{"compound": "ClF3 adsorbate on the clean (0001) surface of titanium", "system": "coverage 0.84 per nm², reacted: split into Cl (on Ti) and 3 × F (on Ti), 3 Cl-F bonds opened", "method": "vdW-DF2", "min. d(Cl–Ti), adsorbate Cl to surface Ti [angstrom]": 2.53}